Simulation summary

According to PBEsol, CuMn2AsSe4 [Cm, no. 8] (under biaxial strain of +2% in the (001) plane) has a longest Mn–neighbour distance in the first coordination sphere of 2.539 Å and a (001) out-of-plane strain of -2.357 %. At the PBEsol level, BaPbTi2O6 [P4/mmm, no. 123] (remark: doubtful) shows a directional harmonic mean hole mass ⟨1/mh*⟩⁻¹ of 0.837 mₑ. According to Stillinger-Weber (force field), Cd2Zn3S3Se2 [R3m, no. 160] (under biaxial strain of -0.8% in the (0001) plane) has an energy difference ΔE with respect to the unstrained lattice of 1.263 meV/atom and an avg. in-plane stress (+ = tension) of -1.107 GPa. At the PBE level, TaNbO5 [Pmc2_1, no. 26] (-3% strain applied along the [100] axis) shows an electron effective mass of 0.64 mₑ.